{"formula": "AgAu₂CdBa", "sg": "F222", "xc": "vdW-DF-C09", "density of states within about 0.4 eV of the Fermi level [states/eV per atom]": 0.395}
{"formula": "PtAu3", "sg": "C2/m", "xc": "DFT (r2SCAN)", "density of states within about 0.4 eV of the Fermi level [states/eV per atom]": 0.369}
{"formula": "Zr4Ti4SiGe3", "sg": "I4mm", "xc": "DFT (r2SCAN)", "density of states within about 0.4 eV of the Fermi level [states/eV per atom]": 0.772, "highest zone-centre vibration of the computed cell [cm⁻¹]": 345.6, "energy of mixing from ZrTiSi and ZrTiGe in the P4/nmm structure [meV/atom]": -0.167}
{"formula": "ordered Sr₀.₅Ca₀.₅Sb₂", "sg": "P1̄", "xc": "vdW-DF-cx", "density of states within about 0.4 eV of the Fermi level [states/eV per atom]": 0.306, "energy of mixing from SrSb2 and CaSb2 in the P21/m structure [meV/atom]": 8.617}